{"formula": "H interstitial in amorphous In-Sn-Zn-O (In:Sn:Zn = 4:1:1)", "xc": "r2SCAN meta-GGA", "remark": "a learned potential made the glass; not checked against measurements; leaves out levels buried in the valence band; some of its traps are shallow in r2SCAN, and may ionise in a larger cell", "standard deviation over sites of the filled Kohn-Sham defect level (charge -1, as a hydroxyl beside two trapped electrons) [eV]": 0.34}
{"formula": "the reaction SiH3Cl* → SiH2Cl* + H* on Si-terminated C54-TiSi2(111) precovered with 3.7 N(CH3)2 per nm²", "case": "1.36 nm² cell", "xc": "RPBE//rev-vdW-DF2", "remark": "an adsorbed state may be short-lived; it may split as it lands; no saddle, as the path falls straight to the products; the reactant is unbound in this method, so this means little", "energy of the proposed path's top above the adsorbed reactant [eV]": 0.81}
{"formula": "Pt2Al3", "sg": "P-3m1", "case": "free-standing 0.58 nm diameter [2-1-10] nanowire, longitudinal transport at 300 K, one 7-atom Al4Pt3 unit per period", "xc": "PBEsol on rescaled r²SCAN geometries", "remark": "not checked against measurements; functionals differ widely on its moments", "ballistic conductance [G₀]": 4.99, "ballistic conductance per cross-sectional area [×10¹⁵ S/m²]": 1.46, "ratio to the bulk's ballistic conductance per area": 3.02, "ratio to the bulk's conductivity (at the same constant relaxation time)": 1.96}
{"formula": "the gas-phase reaction Rh(iPr-amd)3 + NH3 → Rh(NH2)(iPr-amd)2 + HiPr-amd", "case": "iPr-amd: N,N'-diisopropylacetamidinato", "xc": "transition-state theory on r²SCAN-D4//PBE0-D3(BJ)", "remark": "not checked against measurements; the saddle lies below the separated products; the barrier from the reactants' complex may be much higher", "log10 of the rate per molecule in s⁻¹ under 100 Pa of the co-reactant (200 °C)": -1.4, "log10 of the rate per molecule in s⁻¹ under 100 Pa of the co-reactant (300 °C)": 0.9, "log10 of the rate per molecule in s⁻¹ under 100 Pa of the co-reactant (400 °C)": 1.8}
{"formula": "wurtzite GaN", "sg": "P63mc", "case": "Au on Ga's site, charge -1, spin 1/2, about C3v symmetry, nucleus: N with 3 Ga at 1.88 to 1.90 Å and 1 Au at 2.22 Å, 2.22 Å from the atom with the most spin, mean of 3 alike", "xc": "r²SCAN on HSE06 geometries", "remark": "in a test radical the isotropic part was over 25% off the all-electron value", "isotropic ¹⁴N hyperfine coupling a [MHz]": 4.83, "axial ¹⁴N hyperfine coupling b (A∥ = a + 2b) [MHz]": 3.29}
{"formula": "aqueous cleavage of the Si-O bond of SiF-O at a corner of the prism Si6O9, on the edge between its two triangles, whose other corners bear H (a cluster model of SiO2) by water", "case": "3 additional explicit water molecules, pure water, associative mechanism", "xc": "PBE0-D3(BJ)/SMD//B3LYP-D4", "remark": "this method missed its lab check", "Gibbs energy of the third intermediate relative to the separated reactants (adduct, 25 °C) [kJ/mol]": 60.0, "Gibbs energy of the fourth transition state relative to the separated reactants (Si-O breaks, 25 °C) [kJ/mol]": 62.5, "Gibbs energy of the product complex relative to the separated reactants (25 °C) [kJ/mol]": 5.9}
{"formula": "reaction Cu(hfac)(vtms)* → Cu(CF3C(O)CC(CF3)O)(vtms)* + H* on Al-terminated θ-CuAl2(001) precovered with 5.5 C2H5 per nm²", "case": "1.83 nm² cell, hfac: hexafluoroacetylacetonate, vtms: vinyltrimethylsilane, SiC5H12", "xc": "RPBE//rev-vdW-DF2", "remark": "the surface itself rearranges; the layer rearranges into a higher form than its reference, and a lower one may exist; any barrier to entering the layer is left out", "energy of the transition state relative to the gas-phase reactant [eV]": 6.61}
{"formula": "amorphous In-Zn mixed oxide with a molar In-to-Zn ratio of 1:2", "case": "Zn atom (bonded to 4 O; 3.50 Å from the defect) at an O vacancy (charge +2; the missing O was bonded to 2 In and 2 Zn; nearest metals Zn at 2.2 Å, Zn at 2.7 Å, In at 2.8 Å, In at 3.0 Å and Zn at 3.1 Å)", "xc": "HSE06 on r²SCAN geometries", "remark": "such values missed their lab check; a learned potential made the glass", "quadrupole coupling C_Q of ⁶⁷Zn [MHz]": 25.9}
{"formula": "(101) face of α-cristobalite SiO2 carrying 4.9 NH2 per nm²", "case": "etch step (*O)2SiF2 + HF(g) → (*O)SiF3 + *OH (HF breaking the Si-O back bond; once the site has reacted with 1 HF), 1.63 nm² surface cell", "xc": "r²SCAN+rVV10", "remark": "the surface is metastable, as it has a lower form", "length of the new Si-F bond in the product [Å]": 1.63, "length of the new O-H bond in the product [Å]": 0.97}
{"formula": "hexagonal La2O3", "sg": "P-3m1", "case": "Y_La-V_O complex, charge -1, spin 1/2, on the O site with 6 La at a mean 2.73 Å, about C1 symmetry, nucleus: La with 7 O at 2.31 to 2.76 Å, 3.96 Å from the atom with the most spin", "xc": "DD-PBE0 on HSE06 geometries", "remark": "this charge is never the stable one; the defect's images may have set the spin's place", "net spin on the atom (in its Voronoi cell) [electrons]": 0.005}
{"formula": "monoclinic HfO2(-111), OH-terminated with 2.3 terminal and 2.3 bridging groups per nm², where F substitutes for OH at 3.1 per nm²", "case": "recoil ejection of Hf from the surface, single MD trajectory, 24.01 eV outward normal recoil of Hf (6 Hf-O, 1 Hf-F surface bonds, depth 2.01 Å below the top atom), cell area 1.31 nm², 0 K", "xc": "r²SCAN molecular dynamics", "gain in potential energy (at 124.3 fs) [eV]": 14.12, "gain in potential energy (at 163.87 fs) [eV]": 15.83, "gain in potential energy (at 193.87 fs) [eV]": 13.71, "gain in potential energy (at 225.98 fs) [eV]": 16.85}
{"formula": "clean Ru(0001)", "case": "ordered monolayer of C6H6O (R-OH → RO* + ½ H2, R = phenyl), coverage 3.97 molecules nm⁻², 2 per surface cell", "xc": "rev-vdW-DF2", "remark": "not checked against measurements", "work function of the uncoated surface [eV]": 5.36}
{"formula": "polar orthorhombic (Pca21) ZrO2 with Al on 6.25% of the cation sites and compensating vacancies on 1.56% of the O sites, with the dopants filling adjacent cation planes in turn, normal to the polar phase's b axis", "case": "stress-free, Zr30Al2O63 cell, uniform polarization reversal through the tetragonal structure", "xc": "DFT (PBEsol)", "remark": "not checked against measurements", "switching barrier [meV per formula unit]": 10.7, "energy of the reversed state relative to the start, with the dopants left in place [meV per formula unit]": -0.3, "spontaneous polarization (half the charge switched along c) [μC/cm²]": 39.5}
{"formula": "a-Al2O3/a-InGaZnO4 stack", "case": "O atom (bonded to 3 Al at 1.76 to 1.89 Å; 2.7 Å from the defect's centre; 2.4 Å into the amorphous Al2O3 from the interface) at an O vacancy (charge +2; 2.0 Å into the amorphous Al2O3 from the interface) in a stack", "xc": "PBEsol ΔSCF on HSE06 geometries", "remark": "atoms' shifts narrowly missed their lab check; one small model of the interface; includes a wider rearrangement of the stack", "core-level O 1s binding-energy shift (relative to the mean line inside the amorphous Al2O3 without the defect) [eV]": -0.08, "initial-state part of the O 1s shift (relative to the mean line inside the amorphous Al2O3 without the defect) [eV]": -0.01, "final-state (screening) part of the O 1s shift (relative to the mean line inside the amorphous Al2O3 without the defect) [eV]": -0.07}
{"formula": "ZrC", "sg": "Fm-3m", "case": "Ge migration by the vacancy mechanism, on Zr's site, paired with a vacancy of Zr", "xc": "optB86b-vdW on r²SCAN geometries", "remark": "not checked against measurements; a lower path may be missing; activation energies built on it missed their lab check", "migration barrier (in all three dimensions) [eV]": 4.82, "top of the highest hop in which the guest moves (above the lowest guest-vacancy pair) [eV]": 1.59}
{"formula": "β-Si3N4", "case": "Al_Si-Mg_Si complex, charge 0, spin 1/2, about C1 symmetry, nucleus: N with 3 Si at 1.72 to 1.74 Å, 2.75 Å from the atom with the most spin, mean of 2 alike", "xc": "PBEsol on HSE06 geometries", "isotropic ¹⁴N hyperfine coupling a [MHz]": 1.14, "axial ¹⁴N hyperfine coupling b (A∥ = a + 2b) [MHz]": 1.46, "quadrupole coupling eQVzz/h of ¹⁴N [MHz]": -2.00, "net spin on the atom (in its Voronoi cell) [electrons]": 0.026}
{"formula": "gas-phase addition MoO2(acac)2 + HI → MoO(acac)2(OH)I", "case": "acac: acetylacetonate", "xc": "transition-state theory with Eckart tunneling on PW6B95-D3(BJ)//ωB97X-D3(BJ)", "remark": "not checked against measurements; may be far slower at low pressure", "log10 of the rate constant in cm³ molecule⁻¹ s⁻¹ (100 °C, high-pressure limit)": -22.0, "log10 of the rate constant in cm³ molecule⁻¹ s⁻¹ (200 °C, high-pressure limit)": -20.4, "log10 of the rate constant in cm³ molecule⁻¹ s⁻¹ (300 °C, high-pressure limit)": -19.3, "log10 of the rate constant in cm³ molecule⁻¹ s⁻¹ (400 °C, high-pressure limit)": -18.5}
{"formula": "oxidative addition reaction Ru(C6H6) + CH4 → RuH(C6H6)(CH3) in the gas phase", "xc": "PBE0-D3(BJ)//ωB97X-D3(BJ) (ωB97X-V for some structures)", "remark": "the same calculation in ωB97M-V missed its lab check on activation energies; spin-contaminated; a lower saddle may exist; a far lower saddle may exist", "transition-state enthalpy at 298 K (relative to the separated reactants, singlet path, step 2 of 2) [kJ/mol]": 13.3}
{"formula": "dissociation of adsorbed SiH3Cl into adsorbed SiH2Cl and H on CO-precovered Ni/Si-terminated NiSi(111) (8.6 CO/nm²)", "case": "surface cell area 1.16 nm²", "xc": "rev-vdW-DF2", "remark": "the surface itself rearranges", "Si-H distance in the transition state (breaking bond) [Å]": 1.85, "magnitude of the transition state's imaginary frequency (rigid slab) [cm-1]": 117, "net Bader charge on the adsorbate in the transition state [e]": -0.33, "zero-point correction to the forward barrier [eV]": -0.07}
{"formula": "(111)-oriented silicon with its outermost atoms capped 1:1 by OH", "case": "O atom (in Cl2MoO2; bonded to Mo, and to 2 Si of the surface) of reacted MoO2Cl2 (split into Cl2MoO (on O) and O (on Si)), areal coverage of 0.87 per square nanometer", "xc": "PBEsol ΔSCF on r²SCAN+rVV10 geometries", "remark": "its lab check passed, but had no case like this; an idealized termination; other products may be lower", "core-level O 1s binding energy (from the vacuum level of the adsorbate-free surface, calibrated to one measured line) [eV]": 536.11}
{"formula": "non-crystalline In2O3", "case": "In atom (with a share of the trapped electrons; neighbours O at 2.08, 2.09, 2.15 and 2.47 Å; nearest metal In at 2.82 Å; 4.18 Å from the defect) at interstitial H (charge -1; as a hydroxyl; nearest metals In at 2.5 Å, In at 2.6 Å, In at 2.8 Å, In at 2.9 Å and In at 3.3 Å)", "xc": "r2SCAN meta-GGA", "remark": "a learned potential made the glass; it may ionize in a larger cell; metals trap two of the electrons, and in HSE06 such forms are almost never as stable as charge +1", "gain of s electrons in the atom's sphere (relative to the same atom without the defect)": 0.12}
{"formula": "near-interface Ga vacancy in a pseudomorphic Al0.5Ga0.5N/GaN(0001) heterostructure", "case": "3.6 Å deep in GaN from interface 1, the Ga-polar (0001) face of GaN in contact with Al0.5Ga0.5N, 4-fold N coordinated", "xc": "HISS", "remark": "one site in one model; the same calculation in HSE06 missed its lab check", "effective correlation energy U (charge -1) [eV]": 0.46, "effective correlation energy U (charge -2) [eV]": 0.42}
{"formula": "NbB2", "sg": "P6/mmm", "case": "added Au atom, kick-out configuration on an B site", "xc": "r2SCAN meta-GGA", "magnetic moment of Au [μB]": 0, "relaxation volume [Å³]": 27.5, "shortest Au-B distance [Å]": 2.05, "shortest Au-Nb distance [Å]": 2.63}
{"formula": "H interstitial in amorphous Al-Sn-Zn-O (Al:Sn:Zn = 1:2:4)", "case": "site mean, E_F set to the CBM, μ = ½E(H2)", "xc": "r2SCAN meta-GGA", "remark": "a learned potential made the glass; not checked against measurements", "formation energy (charge +1) [eV]": -0.66, "formation energy (charge -1, counting only the hydride at -1) [eV]": 0.91}